DFT results

We ran DFT-r2SCAN on NaAg(NO2)2 (sodium silver nitrite) (space group Fdd2, no. 43) and found that its net magnetic moment μ is 0.00 μB per atom.
We ran DFT-r2SCAN on CuBaS2 (space group P21/c, no. 14) and found that its net magnetic moment μ is 0.00 μB per atom.
We ran DFT-r2SCAN on Ru2SrGe2 (space group I4/mmm, no. 139) and found that its net magnetic moment μ is 0.00 μB per atom.
We ran DFT-r2SCAN on VCoCdO4 (space group Imma, no. 74) and found that its net magnetic moment μ is 0.00 μB per atom.
We ran DFT-PBE on VNa2KO4 (space group Pmn21, no. 31) and found that its net magnetic moment μ is 0.00 μB per atom.
We ran DFT-PBE on Ga4Ni4Ca3 (space group I-43m, no. 217) and found that its net magnetic moment μ is 0.00 μB per atom.
We ran r2SCAN+rVV10 on CoLiCl4 (space group P2/c, no. 13) and found that its net magnetic moment μ is 0.00 μB per atom.
We ran DFT-r2SCAN on AlGaHf (space group Imma, no. 74) and found that its net magnetic moment μ is 0.00 μB per atom.